First-principles data

When cubic CuZn [Pm-3m] (in shear on (110) along [1-11], other stresses relaxed) is calculated with r2SCAN meta-GGA, the shortest Cu-Cu distance (among the unstrained crystal's neighbours, at the highest stress) is 2.85 Å, the longest Cu-Cu distance (among the unstrained crystal's neighbours, at the highest stress) is 3.03 Å, the shortest Zn-Zn distance (among the unstrained crystal's neighbours, at the highest stress) is 2.85 Å, the longest Zn-Zn distance (among the unstrained crystal's neighbours, at the highest stress) is 3.03 Å, the shortest Cu-Zn distance (among the unstrained crystal's neighbours, at the highest stress) is 2.53 Å and the longest Cu-Zn distance (among the unstrained crystal's neighbours, at the highest stress) is 2.53 Å.